First-principles data

When a W_{i} center in monoclinic hafnia (charge +1, spin 1/2, about C1 symmetry, nucleus: Hf with 7 O at 2.10 to 2.26 Å and 1 W at 2.84 Å, 2.84 Å from the atom with the most spin) is calculated with DFT-HSE06 (remark: hardly checked against measurements for such a metal; the isotropic part lacks core polarization), the isotropic hyperfine coupling constant of ¹⁷⁷Hf is -5.64 MHz and the b(¹⁷⁷Hf) in A∥ = a + 2b is -0.39 MHz.